DFT results

BaSm2ZnO5 in Pnma, no. 62 by HSE06 -> high-frequency dielectric constant 4.07
corundum (Al2O3) by r²SCAN0 -> high-frequency dielectric constant 2.92; vs expt.: electronic permittivity 3.1 (single crystal, 300 K)